[RPBE] the Σ17 (530)[001] symmetric tilt grain boundary in fcc Rh (remark: not checked against measurements): work of separation = 3.10 J/m²
[RPBE] Σ73 (830)[001] symmetric tilt grain boundary in fcc Cu (remark: not checked against measurements): work of separation = 1.92 J/m²
[RPBE] Σ27 (115)[1-10] symmetric tilt grain boundary in fcc Ir (remark: not checked against measurements): work of separation = 3.81 J/m²
[DFT-PBEsol] Σ41 (443)[1-10] symmetric tilt grain boundary in bcc Mo (remark: not checked against measurements): work of separation = 4.71 J/m²
[DFT-PBEsol] Σ9 (111)/(-1-15)[1-10] asymmetric tilt grain boundary in rock-salt MgO (remark: not checked against measurements): work of separation = 1.64 J/m²
[DFT (r2SCAN)] the bcc W(110) / 3.5 B atoms per nm² / bcc W(110) junction, listed from the bottom up, close-packed rows parallel (remark: this method missed its lab check; an idealized interface): work of separation (at the weakest cut) = 6.37 J/m²